Computed values

At the r2SCAN level, Nb3ZnN [Cmcm] shows an energy cost of the most favourable interchange of two atoms of different species of 3.20 eV.
According to r2SCAN, NdCoGaH [P4/nmm, tetragonal] has an energy cost of the most favourable interchange of two atoms of different species of 1.07 eV.
According to r2SCAN, Ti4TaAl3 [P4/mmm, tetragonal] has an energy cost of the most favourable interchange of two atoms of different species of 0.10 eV.
At the r2SCAN level, Sr5Cu2N4 [P4/ncc, tetragonal] (elements: metals) shows an energy cost of the most favourable interchange of two atoms of different species of 2.10 eV.
According to r2SCAN, Mn3Ge [Cmcm, orthorhombic] (elements: metals) has an energy cost of the most favourable interchange of two atoms of different species of 1.81 eV.
At the r2SCAN level, Sc8OsAg2 [C2/m, monoclinic] shows an energy cost of the most favourable interchange of two atoms of different species of 0.99 eV.
According to r2SCAN, gamma′-Ni3Al [Pm-3m, cubic] has an energy cost of the most favourable interchange of two atoms of different species of 1.09 eV.
At the r2SCAN level, Sr5Sb3 [P6_3/mcm, hexagonal] (remark: another defect is cheaper) shows an energy cost of the most favourable interchange of two atoms of different species of 4.03 eV.
At the r2SCAN level, K3AuSn4 [Pmmn, orthorhombic] shows an energy cost of the most favourable interchange of two atoms of different species of 1.30 eV.
At the r2SCAN level, Mn2Pd3CuIn2 [R3m, rhombohedral] shows an energy cost of the most favourable interchange of two atoms of different species of 0.01 eV.
According to r2SCAN, Fe5Al6 [Immm, orthorhombic] has an energy cost of the most favourable interchange of two atoms of different species of 0.77 eV.
According to r2SCAN, FeNi4Zn3 [P4/mmm, tetragonal] has an energy cost of the most favourable interchange of two atoms of different species of 0.14 eV.